We ran RPBE on r2SCAN geometries on interstitial N atom at an intrinsic stacking fault (ISF) on (111) in Pt in Fm-3m, cubic (remark: not checked against measurements) and found that its defect–fault interaction energy at the energetically preferred fault site, negative if attractive is -0.177 eV.

When an isolated pair of neutral C and La atoms (lowest electronic state found, spin-unrestricted) is calculated with scalar-relativistic r2SCAN, the spin-squared expectation value ⟨S²⟩ at 1.6 Å is 0.75.

We ran PBEsol on HSE06 geometries on Al on Hf's site next to interstitial F in monoclinic HfO2 in P21/c (charge -1, spin 1/2, about C1 symmetry, nucleus: O with 3 Hf at 2.06 to 2.13 Å, 2.49 Å from the atom with the most spin) (remark: this charge is never the stable one) and found that its isotropic ¹⁷O HFCC is -4.63 MHz, its anisotropic ¹⁷O hyperfine coupling constant b (A∥ = a + 2b) is -8.37 MHz and its integrated spin magnetization in the atom's Voronoi volume is 0.051 electrons.

When the splitting of a free MnOF molecule into neutral MnF and O fragments is calculated with ωB97M-V//ωB97X-D3(BJ) (remark: not checked against measurements; spin-contaminated), the ΔE_diss(0 K) is 4.03 eV.

When the gas-phase dissociative ionization e⁻ + GeCl(OEt) → Ge(OEt)⁺ + Cl + 2 e⁻ is calculated with B2GP-PLYP-D3(BJ)//ωB97X-D3(BJ) (remark: not checked against measurements), the 0 K thermochemical threshold energy is 10.58 eV.

When the reaction MoH2Cp2* → MoH2(cyclo[CCHCHCHCH])(Cp)* + H* on Si-terminated hexagonal MoSi2(10-11) is calculated with RPBE//rev-vdW-DF2 (remark: this method puts whole depositions too far uphill), the reaction energy relative to isolated adsorbed species, without coadsorbate interactions is -0.91 eV.

We ran optB88-vdW//rev-vdW-DF2 on the reaction Ti(N(CH3)2)2Cl2(g) + 4 SiHCl3(g) → TiSi2(s) + 2 SiCl4(g) + 2 CH3NCH2(g) + 6 HCl(g) (remark: this method missed its lab check, putting depositions too far uphill) and found that its ΔE_elec of reaction is 8.14 eV, its reaction Gibbs energy at 200 °C with all gaseous species at partial pressures of 1 bar is 4.74 eV, its reaction Gibbs energy at 300 °C with all gaseous species at partial pressures of 1 bar is 4.12 eV and its reaction Gibbs energy at 400 °C with all gaseous species at partial pressures of 1 bar is 3.50 eV.

We ran rev-vdW-DF2//r2SCAN+rVV10 on the reaction Mo(CO)6 → MoC6O6(NH2)* (in which the surface's Si-N bond parts, with what it took from the surface in brackets) at a full inhibitor layer of butylamine (bound by BuNH2 → C4H11N*; 1.7 per nm²) on amorphous Si3N4 with surface densities of 4.3 NH2 and 4.3 NH per nm² (1.16 nm² surface unit cell) (remark: not checked against measurements; its edge-sharing tetrahedra may be unusually reactive; one patch of a glass that a learned potential made; the slab has a lower form) and found that its ΔETS (vs. separated reactants) is 0.61 eV, its activation energy Ea referenced to the adsorbed state is 1.09 eV, its TS energy on the inhibited surface relative to that on the uninhibited surface, each at its best site is -0.42 eV and its reaction energy to the adsorbed products, relative to the separated reactants is -0.49 eV.

When substitutional Cl on the O site in alpha-Al2O3 (charge state +1, free-carrier scattering neglected, defect concentration 1 × 10²⁰ cm⁻³, directionally averaged) is calculated with r2SCAN + T-matrix and Boltzmann transport (remark: this method missed its lab check on dopants that give free carriers), the κL (300 K, defect mass perturbation only) is 37.9 W/(m K).

We ran rev-vdW-DF2//r2SCAN+rVV10 on the etch step (*Si)2(*SiF)Si• + PF5(g) → (*Si)2(*SiF)SiF + PF4(g) (the dangling bond taking F from PF5) on Si(100) 2×1 with both atoms of every dimer bearing one F (surface unit cell of 1.18 nm²) (remark: not checked against measurements; includes a rearrangement after desorption; its electronic state is in doubt) and found that its desorption energy of the product molecule is -0.61 eV.

When the H-B pair (H(i)–B(Si)) in quartz (SiO2) in P3221, trigonal (total magnetic moment 1 μB for q = +1 and 0 μB for q = 0) is calculated with HISS + one-dimensional multiphonon theory with HSE06 coupling (remark: one vibration describes it poorly; from an extrapolated curve; near or past the s-wave limit, so it only shows fast capture; such values missed their lab check badly, and real capture can be far faster), the direct multiphonon hole capture cross-section at 300 K, charge state 0 is 4.8e-18 cm².

We ran scalar-relativistic PBE0 on a pair of neutral Cl and Cd atoms in vacuum (state: lowest found, energy reference: free atoms) (remark: not checked against measurements) and found that its interatomic potential at 0.7 Å is 520.3 eV, its interatomic potential at 0.8 Å is 309.3 eV, its interatomic potential at 0.9 Å is 188.9 eV, its interatomic potential at 1 Å is 119.6 eV, its interatomic potential at 1.1 Å is 77.94 eV and its interatomic potential at 1.2 Å is 51.46 eV.

When the vacancy-Hf pair (Vac(Ga)–Hf(In)) in ZnGaInO4 in P2/m, monoclinic (Ga and Zn ordered in rows, charge -1, spin 1/2, on the In site with 6 O at a mean 2.19 Å, about C1 symmetry, nucleus: O with 2 Ga at 1.90 to 1.91 Å and 1 Zn at 1.99 Å, 2.61 Å from the atom with the most spin) is calculated with r2SCAN on HSE06 geometries, the oxygen-17 quadrupole coupling constant (QCC) is 4.78 MHz and the integrated spin magnetization in the atom's Voronoi volume is 0.036 electrons.

We ran r2SCAN-D4//ωB97X-D3(BJ) on gaseous Co(PF3)2 (name: bis(trifluorophosphine)cobalt) (remark: not checked against measurements; the double hybrid and the other functionals disagree) and found that its IP_vert is 7.64 eV, its adiabatic ionization energy is 6.90 eV and its vertical EA is 0.95 eV.

When vacant O site near the junction of SiO2 with the (001) surface of Si (5.9 Å into the amorphous SiO2 from interface 1, total charge 0, reaction: Si-Si + HF → Si-F + H-Si) is calculated with r2SCAN + harmonic transition-state theory (remark: one path at one site in one model; only H's modes are counted; no tunnelling; not checked against measurements), the kf,H/kf,D at 125 °C is 3.2, the kf,H/kf,D at 400 °C is 2.1, the deuterium kinetic isotope effect (kH/kD) for the backward reaction at 125 °C is 2.4 and the deuterium kinetic isotope effect (kH/kD) for the backward reaction at 400 °C is 1.8.

When gaseous VCl3(SMe) (name: trichloro(methanethiolato)vanadium) is calculated with ωB97M-V//ωB97X-D3(BJ) (remark: not checked against measurements; far from the other functionals), the electron affinity E(optimized neutral) − E(optimized anion) is 3.70 eV.

When the reaction Al(C2H5)(EtCp)* → Al(EtCp)* + C2H5* on Al/Co-terminated CoAl(110) is calculated with harmonic transition-state theory on rev-vdW-DF2 (remark: this method missed its lab check on barriers), the common logarithm of the rate constant of the back reaction in s⁻¹ per site, at 300 °C and unit coverages is 2.5.

When interstitial O in amorphous In-Ga-Zn oxide (In:Ga:Zn = 5:1:3) (charge 0, as a peroxide ion, with O bonded to Zn at 2.02 Å, Zn at 2.03 Å, In at 2.40 Å, and O bonded to In at 2.13 Å, In at 2.14 Å) is calculated with r²SCAN (remark: a learned potential made the glass), the d_O–O is 1.498 Å, the highest harmonic wavenumber of the defect with the host atoms frozen is 873 cm^-1 and the average net Bader charge on that O is -0.72 e.

We ran RPBE on interstitial O at the metastable form of the coincidence interface of Al-terminated θ-CuAl2(001) with N-terminated WC-type TaN(0001) (1 solute per 1.08 nm², 3:15 surface unit cell match, twist angle 15°, TaN strain 0.1% and -3.7%) (remark: the same calculation in r2SCAN missed its lab check; an idealized interface, with no sites tried inside the TaN; the clean interface may be only metastable; a lower structure may exist; the fracture surfaces are metastable; the conductor would break within itself first) and found that its Rice-Wang change in work of separation per solute atom, solute on the TaN fracture surface (negative if embrittling) is 0.69 eV.

We ran ωB97M-V//ωB97X-D3(BJ) on the gas-phase dissociation Me2S2⁺ → CH3SSCH2 + H⁺ (parent molecule: dimethyl disulfide) (remark: not checked against measurements) and found that its dissociation energy at 0 K is 9.50 eV.

We ran r2SCAN-D4/SMD//B3LYP-D4 on the aqueous cleavage of the B-O bond of B(OH)2-OPO(OH)2 (a cluster model of borophosphosilicate glass) by acid hydrolysis with H3O⁺ (extra explicit waters: 3, etchant: 1 M, mechanism: associative) (remark: this method missed its lab check; the change with temperature is unreliable; probably too high, as the hydronium must stay beside the bond) and found that its lg(k/s⁻¹) per bond from Eyring theory at 80 °C and c(etchant) = 1 mol/L is 5.5 and its lg(k/s⁻¹) per bond from Eyring theory at 160 °C and c(etchant) = 1 mol/L is 4.8.

We ran r2SCAN+rVV10 on the reaction Si-O + HF → Si-F + H-O of one molecule with one Si-O bond in borophosphosilicate glass with three B and two P to 14 Si (modelled as Si28B6P4O75) (at one 1.61 Å bond picked as typical, with the attacked Si bonded to 4 O, and the leaving O to 2 Si at an angle of 137° to the bond) (remark: the glass is a bond-switching model; the highest of 2 saddles; rough, as the saddle's unstable mode wasn't resolved) and found that its ZPE(TS) − ZPE(free gas) − ZPE(empty glass) is 0.09 eV.

When tetrakis(dimethylamido)hafnium adsorbed on a full inhibitor layer of (dimethylamino)trimethylsilane (bound by SiMe3(NMe2) + H* → SiC3H9* + C2H7N; 2.5 per nm²), less one molecule per cell, on disordered RuO2 layer on Ru(0001), with 3.8 OH per nm² (a model of ruthenium's native oxide) (1.57 nm² cell) is calculated with r2SCAN+rVV10 (remark: one patch of a glass that a learned potential made), the interatomic distance of the closest molecule–inhibitor hydrogen–hydrogen pair is 2.18 Å, the height of the precursor Hf atom above the topmost heavy atom of the undisturbed layer is 1.5 Å and the Bader net charge of the adsorbate is 0.36 e.

We ran PBEsol ΔSCF on r2SCAN+rVV10 geometries on an O atom (in C2H5O2; bonded to H and C) of reacted acetic acid (turned into C2H5O2 (with H from the slab, on Si)) on Si0.5Ge0.5(100)-(2×1):H with one H per dimer atom (surface coverage 0.82 nm⁻²) (remark: one random arrangement of the alloy; other products may be lower) and found that its O 1s core ionization energy (relative to the vacuum level of the surface with no adsorbate, calibrated using one experimental peak) is 537.63 eV.